Calculated properties

MgPb₂S₄Sn in #10 / DFT-PBEsol / formation energy: -0.7 eV per atom
Ga4Al2N3As3 in P-4m2 / LAK (remark: doubtful: it includes the strain energy of another functional's geometry) / formation energy: -0.4 eV per atom
InP₂Rb₃ in #72 / optB86b-vdW (remark: doubtful: it includes the strain energy of another functional's geometry) / formation energy: -0.4 eV per atom
ScZrZnCd in I4/mmm / DFT-r2SCAN / formation energy: -0.3 eV per atom
MgZn₃ in #194 / DFT-HSE06 (remark: doubtful: it includes the strain energy of another functional's geometry) / formation energy: 0.0 eV per atom
Zn4HgO5 in I4/m / mBEEF / formation energy: -1.1 eV per atom
AsPZn in #24 / r²SCAN+SOC / formation energy: -0.2 eV per atom
BaSrMg2 in P4/mmm / MS0 / formation energy: 0.0 eV per atom
Hf₂IrTi₃ in #166 / SCAN+rVV10 / formation energy: -0.5 eV per atom
CsInW2O8 in P-3m1 / DFT-r2SCAN / formation energy: -2.3 eV per atom
Zr6Ti4ZnAg in I4/mmm / DFT-PBEsol / formation energy: 0.0 eV per atom
GaKSSe in #160 / r²SCAN+D3(BJ) / formation energy: -1.0 eV per atom